* SrMg₂As₂ (space group I4/mmm): r2SCAN meta-GGA ε_inf 8.54, wavenumber of the softest optical phonon 45 cm^-1, top of the phonon spectrum at Γ with the LO–TO correction applied 322 cm^-1, in-phase vibration frequency of Sr and its periodic replicas 73 cm^-1
* α-MgH₂ (space group P4₂/mnm): r2SCAN meta-GGA shear elastic modulus 38 GPa, E 92 GPa
* MoAl (space group P4/mmm): r2SCAN meta-GGA theoretical E_g 0.00 eV
* Cd₂ScSbO₆ (space group R3): HSE06 hybrid DFT theoretical E_g (direct) 3.68 eV, ρ_calc 6.66 g/cm^3, ΔE vs. competing phases -6 meV atom⁻¹